| Crystal | Case | Functional | Highest occupied level of the slab's upper half (relative to vacuum) [eV] | Lowest unoccupied level of the slab's upper half (relative to vacuum) [eV] |
|---|---|---|---|---|
| GaN(10-10) with NH₂ singly capping each uppermost Ga and H singly capping each uppermost N, 2.0 NH₂ per nm² of which are substituted by F | 0.99 nm² cell | HSE06//r2SCAN+rVV10 | -6.60 | -2.78 |